First-principles data

| compound | system | theory | remark | result |
|---|---|---|---|---|
| isolated slab with 8 metal-atom layers built from bulk P21/c HfO2 in the (110) orientation | HCl coverage of 3 per 38 Å² on each side | r2SCAN+rVV10 | not checked against measurements; some molecules are loosely bound and turn easily; sensitive to the arrangement of H; the k-mesh can miss a band edge | χ (from bulk CBM, face with higher E_vac) 4.25 eV; electron affinity (EA) based on the bulk conduction band edge, on the side where the vacuum level is lower 4.22 eV |
| unsupported 5-cation-layer ZrO2 (101) slab cleaved from the tetragonal P42/nmc phase | indices referred to a 3.6 × 3.6 × 5.2 Å cell, 1 O adsorbed as peroxide per 45 Å² surface cell on each side | r2SCAN+rVV10 | not checked against measurements; the k-mesh can miss a band edge | electron affinity from the bulk CBM, averaged over both surfaces 3.61 eV |
| a free-standing (001) film of 6 cation layers cut from tetragonal (P42/nmc) Hf0.5Zr0.5O2 | indexed on a 3.6 × 3.6 × 5.2 Å cell, Hf and Zr in alternate planes, bare | r2SCAN+rVV10 | not checked against measurements; the k-mesh can miss a band edge | electron affinity from the bulk CBM, averaged over both surfaces 3.41 eV |
| free-standing (001)-oriented anatase TiO2 film (I41/amd, 6 cation layers thick) | without adsorbed species | one-shot HSE06 on r2SCAN+rVV10 orbitals and geometries | not checked against measurements; one-shot gaps come out too wide in this compound; the k-mesh can miss a band edge | electron affinity from the bulk CBM, averaged over both surfaces 3.86 eV |